DFT results

the gas-phase adduct of Si(OCH$_{3}$)$_{4}$ with HCOOH preceding protonolysis to Si(OCH$_{3}$)$_{3}$(OCHO) and CH$_{3}$OH (multiplicity = 1) was studied in ωB97X-D3(BJ), where its entropy at 298 K and 1 bar relative to the separated reactants equals -146.7 J/(mol K) and its total Hirshfeld charge on the first reactant's atoms equals 0.09 e.